Simulation summary

0.5 ML O(3-fold hollow)/Mo(110)-(2×1), surface Mo atom (bonded to 2 O and 10 Mo, and to I of the adsorbate; 1.0 Å below the adsorbate-free surface's top heavy atom; one of 2 alike) beside reacted SiH2I2 (split into SiH2 (on O) and 2 × I (on Mo)), surface coverage 0.89 nm⁻² by r2SCAN on r2SCAN+rVV10 geometries (remark: other products may be lower) → net Bader charge of the molybdenum atom in the ground state 0.55 e, Q_Bader of Mo (final state, incl. core-hole charge) 0.12 e, full span of initial-state Mo 3d5/2 XPS shifts within the set of like atoms (highest − lowest) 0.07 eV